PBEsol run on monoclinic MgHg2STe2 (Cm, monoclinic) finished: cell volume per atom = 30.6 Å³ per atom
r2SCAN+rVV10 run on CSe2 (P42/mnm), at 3 GPa finished: lattice parameter a = 5.031 angstrom, lattice constant c = 5.644 angstrom, density ρ = 3.952 g/cm3, average nearest-neighbor distance ⟨dNN⟩ = 1.685 angstrom, shortest Se nearest-neighbour distance = 1.685 angstrom, longest Se bond length in the first coordination shell = 1.685 angstrom
r2SCAN run on CrTa4NbGe6 (P2/m) finished: cell volume per atom = 17.8 Å³ per atom
SevenNet-0 (machine-learned potential) run on trigonal BaLuO6I (P312, trigonal) finished: cell volume per atom = 16.9 Å³ per atom